{"formula": "TaNi5", "sg": "Cmmm, no. 65", "xc": "r²SCAN", "energy of formation [eV per atom]": -0.20}
{"formula": "Zn2ScAlO5 (10-10) surface", "sg": "P63/mmc, no. 194", "xc": "r²SCAN", "surface energy [J/m²]": 1.19}
{"formula": "InGaS2 (010) surface", "sg": "Pmn21, no. 31", "xc": "r2SCAN+rVV10", "surface energy [J/m²]": 0.55}
{"formula": "ZnRe2N4", "sg": "P63/mmc, no. 194", "xc": "r²SCAN", "shear modulus [GPa]": 95, "Young's modulus [GPa]": 250}
{"formula": "Ba3Pb2O3", "sg": "Cmcm", "case": "(100) surface", "xc": "r²SCAN", "remark": "on the BaO side of (100), next to Ba and O", "energy of H2's fragments side by side in r2SCAN [eV]": -0.03}
{"formula": "CaAg2TiO4", "sg": "C2/c", "xc": "HSE06", "volume [Å³ per atom]": 14.1}
{"formula": "Mg4Ni3Pt9", "sg": "Pm-3m, no. 221", "xc": "r²SCAN", "remark": "the magnetic order is undecided", "largest atomic moment [μB]": 0.84, "magnetisation [T]": 0.17, "size of the spin polarisation at Fermi level [%]": 32, "lead of parallel spins over the best other order [meV per magnetic atom]": 1}
{"formula": "Cm3O", "sg": "P-3m1, no. 164", "xc": "r²SCAN", "largest atomic moment [μB]": 7.35, "magnetisation [T]": 0.00, "size of the spin polarisation at Fermi level [%]": 0.00, "lead of parallel spins over the best other order [meV per magnetic atom]": -28.1}
{"formula": "Na15Mg4Al7Sn4O30", "sg": "C2, no. 5", "xc": "r²SCAN", "volume [Å³ per atom]": 10.4}
{"formula": "VP2O7", "sg": "P-1, no. 2", "xc": "r²SCAN", "remark": "the magnetic order is undecided", "net moment [μB per atom]": 0.10}
{"formula": "Ba6Y6RhPd24Zn8", "sg": "Pm-3m, no. 221", "xc": "r²SCAN", "volume [Å³ per atom]": 20.1}
{"formula": "CsNaBa2Hg2Te2Se2F2", "sg": "Cm, no. 8", "xc": "r2SCAN+rVV10", "volume [Å³ per atom]": 29.8}